Computed values

Compound & Symmetry & Theory & Minimum Bi–Cl interatomic distance [Å] & Minimum K–Cl interatomic distance [Å] \\
\hline
BiK5Cl8 & I-4 & r2SCAN+rVV10 & 2.81 & 3.05 \\